DFT results

Calculations on the reaction Al* + F* + Hacac(g) → Al(acac)* + HF(g) at a top Al atom (originally bonded to 3 N and 3 F) on AlN(0001), with three F for every four top Al atoms (1.33 nm² cell) with HSE06-D3(BJ)//r2SCAN+rVV10 (remark: not checked against measurements; the polar slab has an unscreened field) yield a ΔE of ligand uptake of -2.39 eV.
Calculations on the reaction Ni(PMe3)* + PMe3(g) → Ni(PMe3)2* at the added Ni atom (originally bonded to 4 Cl) on (10-14) surface of NiCl<sub>2</sub> with one extra NiCl<sub>2</sub> unit (lateral cell area of 1.44 nm²) with RPBE//r2SCAN+rVV10 (remark: not checked against measurements; another spin state is close in energy) yield a ΔE of ligand uptake of -0.49 eV.
With rev-vdW-DF2//r2SCAN+rVV10, we obtain for the reaction Ti(HCOO)* + HCOOH(g) → Ti(HCOO)2* + H* (on O) at a top Ti atom (originally bonded to 5 O) on adsorbate-free anatase TiO<sub>2</sub>(101) (lateral cell area of 1.55 nm²) (remark: not checked against measurements; a state may be metastable) a ΔE of ligand uptake of -0.78 eV.
Calculations on the reaction La(HCOO)* + HCOOH(g) → La(HCOO)2* + H* (on O) at a top La atom (originally bonded to 6 O) on La<sub>2</sub>O<sub>3</sub>(0001) (hexagonal, bare surface) (lateral cell area of 1.20 nm²) with RPBE//r2SCAN+rVV10 (remark: not checked against measurements) yield a ΔE of ligand uptake of -1.12 eV.
With r2SCAN+rVV10, we obtain for the reaction Zn* + TMEDA(g) → Zn(TMEDA)* (TMEDA = tetramethylethylenediamine) at a top Zn atom (originally bonded to 4 Cl) on (100) facet of δ-ZnCl<sub>2</sub> (lateral cell area of 1.82 nm²) (remark: not checked against measurements) a ΔE of ligand uptake of -1.10 eV.
Calculations on the reaction HfCl3* + F* + SiCl4(g) → HfCl4* + SiFCl3(g) at a top Hf atom (originally bonded to already come out onto the surface, 6.3 Å from its site, and has 6 F) on fluorinated m-HfO<sub>2</sub>(-111) with 18.3 F/nm² (on a reconstructed surface, cell area 1.31 nm²) with rev-vdW-DF2//r2SCAN+rVV10 (remark: not checked against measurements; a state may be metastable; includes a rearrangement of the surface; the surface has many rebuilt forms, and lower ones may exist; the surface is metastable, as it has a lower form) yield a ΔE of ligand uptake of 0.10 eV.
Calculations on the reaction GaCl3(PMe3)* + PMe3(g) → GaCl3(PMe3)2* at a top Ga atom (originally bonded to 3 O) on pristine β-Ga<sub>2</sub>O<sub>3</sub>(010) (lateral cell area of 1.37 nm²) with rev-vdW-DF2//r2SCAN+rVV10 (remark: not checked against measurements; a state may be metastable; the surface is metastable, as it has a lower form) yield a ΔE of ligand uptake of -0.55 eV.
With RPBE//r2SCAN+rVV10, we obtain for the reaction Mg(THF)* + THF(g) → Mg(THF)2* at a top Mg atom (originally bonded to 5 Cl) on MgCl<sub>2</sub>(10-14) slab (lateral cell area of 1.56 nm²) (remark: not checked against measurements; a state may be metastable) a ΔE of ligand uptake of 0.53 eV.
With RPBE//r2SCAN+rVV10, we obtain for the reaction InBr2* + F* + SiBr4(g) → InBr3* + SiFBr3(g) at a top In atom (originally bonded to 3 O and 3 F) on surface-fluorinated bixbyite In<sub>2</sub>O<sub>3</sub>(111) (F coverage: 3.4 atoms/nm²) (lateral cell area of 1.78 nm²) (remark: not checked against measurements; a state may be metastable) a ΔE of ligand uptake of -0.60 eV.
Calculations on the reaction Hf(CH3)2* + F* + Al(CH3)3(g) → Hf(CH3)3* + AlF(CH3)2(g) at a top Hf atom (originally bonded to 5 F and 1 O) on amorphous HfO2 with 6.7 F per nm² (1.19 nm² cell) with RPBE//r2SCAN+rVV10 (remark: not checked against measurements; a state may be metastable; one patch of a glass that a learned potential made; the surface is metastable, as it has a lower form) yield a ΔE of ligand uptake of 0.88 eV.
Calculations on the reaction In* + F* + Sn(acac)2(g) → In(acac)* + SnF(acac)(g) at a top In atom (originally bonded to 6 F) on InF3(01-12) (1.17 nm² cell) with ωB97M-V//r2SCAN+rVV10 (remark: not checked against measurements) yield a ΔE of ligand uptake of -0.63 eV.
With ωB97M-V//r2SCAN+rVV10, we obtain for the reaction La(C2H5)2* + F* + C2H6(g) → La(C2H5)3* + HF(g) at a top La atom (originally bonded to 9 F) on LaF3(0001) (1.33 nm² cell) (remark: not checked against measurements; a state may be metastable) a ΔE of ligand uptake of 4.58 eV.
Calculations on the reaction AlCl* + F* + SiCl4(g) → AlCl2* + SiFCl3(g) at a top Al atom (originally bonded to 5 F) on amorphous AlF<sub>3</sub> model (lateral cell area of 1.39 nm²) with HSE06-D3(BJ)//r2SCAN+rVV10 (remark: not checked against measurements; one site of one small amorphous model) yield a ΔE of ligand uptake of -0.11 eV.
Calculations on the reaction Zn(acac)* + Hacac(g) → Zn(acac)2* + H* (on O) at a top Zn atom (originally bonded to 3 O) on bare wz-ZnO(10-10) (lateral cell area of 1.34 nm²) with RPBE//r2SCAN+rVV10 (remark: not checked against measurements; a state may be metastable; crowded by its periodic images) yield a ΔE of ligand uptake of -0.12 eV.
Calculations on the reaction Al* + F* + HCl(g) → AlCl* + HF(g) at a top Al atom (originally bonded to 4 F and 2 O) on amorphous AlOF (in a rebuilt form of the surface, 1.39 nm² cell) with rev-vdW-DF2//r2SCAN+rVV10 (remark: not checked against measurements; one site of one small amorphous model) yield a ΔE of ligand uptake of 0.26 eV.
Calculations on the reaction Sc* + F* + Sn(acac)2(g) → Sc(acac)* + SnF(acac)(g) at a top Sc atom (originally bonded to 5 F) on ScF<sub>3</sub>(100) slab at its fivefold-coordinated site (lateral cell area of 1.62 nm²) with RPBE//r2SCAN+rVV10 (remark: not checked against measurements) yield a ΔE of ligand uptake of -0.72 eV.